Task: estimate the r2SCAN+rVV10 result for orthorhombic TlIn$_2$GaSe$_4$ (#23).
Answer: distance to the next valence band 1.23 eV